gaseous Mo(NCMe)2, name: bis(acetonitrile)molybdenum by ωB97M-V//ωB97X-D3(BJ) => Mo 4d character of the excess-electron orbital in the relaxed anion 60 %, Mo 5s character of the excess-electron orbital in the relaxed anion 22 %, N 2p character of the excess-electron orbital in the relaxed anion 14 %, root-mean-square (RMS) radius of the orbital occupied by the extra electron in the geometry-optimized anion 1.7 Å
Si–H hydrolysis of SiH3-H (aqueous, NH3-assisted), 3 further explicit waters, etchant at 1 mol/L, associative path by ωB97M-V/C-PCM//B3LYP-D4 (remark: this method missed its lab check) => reactant-complex free energy at 25 °C, referenced to the free reactants 31.4 kJ/mol, first transition-state free energy with respect to infinitely separated reactants (silicon–oxygen bond formation and hydrogen transfer, 25 °C) 73.5 kJ/mol, ΔG(INT1, adduct) at 25 °C relative to separated reactants 67.9 kJ/mol, ΔG(IM2) relative to isolated reactants (bond cleaved, new group on central atom, T = 25 °C) 82.4 kJ/mol, free energy of the product complex with respect to the isolated reactants at 25 °C -32.9 kJ/mol
bare Ta(110), ordered monolayer of the phosphonic acid C4H11O3P (R-PO(OH)2 → RPO3* + H2, R = butyl) by rev-vdW-DF2 (remark: this kind of calculation missed its lab check) => optimal packing density among 3.72, 4.35 and 5.21 (lowest energy per molecule) 3.72 molecules/nm²
reaction Al(CH3)3* → Al(CH3)2* + CH3* on Al-terminated θ-CuAl2(001) precovered with 1.1 iPr-amd per nm², 1.83 nm² cell, iPr-amd: N,N'-diisopropylacetamidinate by r2SCAN+rVV10//rev-vdW-DF2 (remark: the same calculation in rev-vdW-DF2 missed its lab check on clean surfaces' barriers) => activation energy from the adsorbed reactant 0.34 eV, ETS − E(separately adsorbed products) 0.35 eV, transition-state level on the energy profile, with the gas-phase reactant as zero -0.81 eV